Lu₂IrCo (P4/mmm); r2SCAN; lattice constant a 4.696 Å; c 3.317 Å; crystal density 13.65 g/cc; average nearest-neighbor distance ⟨dNN⟩ 2.875 Å; shortest Co–neighbor distance in the first coordination shell 2.875 Å; distance from Co to its farthest first-shell neighbor 2.875 Å
In5P3As2 (C2); r2SCAN; lattice constant a 13.38 Å; cell length b 5.986 Å; c 9.462 Å; crystal density 5.060 g/cc; average nearest-neighbor distance ⟨dNN⟩ 2.576 Å; conventional unit-cell parameter β 135.0 deg